{"compound": "orthorhombic Ba4Pt2ZnCuSb4", "space_group": "Imm2, orthorhombic", "method": "HSE", "density of states N(E) averaged over approximately EF ± 0.4 eV [states/eV per atom]": 0.134}